Computed values

isolated slab with 6 metal-atom layers built from bulk P42/nmc HfO2 in the (110) orientation, indexed on a 3.6 × 3.6 × 5.2 Å cell, with 1 HF taken up on each face per 26 Å² cell by PBEsol on r²SCAN+rVV10 geometries (remark: not checked against measurements; it may have no barrier to the lower form; only metastable) → surface formation energy (mean of both faces, relative to the crystal and free HF at 0 K) 0.50 J/m², energy with respect to the bulk monoclinic (P21/c) phase and isolated HF at 0 K 271.0 meV per cation